First-principles data

Task: estimate the HISS result for an O vacancy near the HfO2/SiO2/Si0.75Ge0.25(001) interface (Si0.75Ge0.25 strained to Si) (2.2 Å into the amorphous SiO2 from interface 1, the upper (001) face of Si0.75Ge0.25 against SiO2, at a site bonded to 2 Si) (remark: one site in one model; one charge is only metastable; not converged with the cell's size; the same calculation in HSE06 missed its lab check).
Answer: +2/+1 CTL relative to the Si0.75Ge0.25 VBM -1.01 eV and +1/0 CTL relative to the Si0.75Ge0.25 VBM -1.07 eV

Task: estimate the HISS result for interstitial H near the interface of SiO2 on Si0.75Ge0.25(001) strained to Si (5.4 Å into the amorphous SiO2 from interface 1, bonded to 1 O at charge +1, bonded to 1 Si at charge -1) (remark: one site in one model; a metastable level in HSE06; its depth differs with its charge; the same calculation in HSE06 missed its lab check).
Answer: 0/-1 CTL relative to the Si0.75Ge0.25 VBM 0.53 eV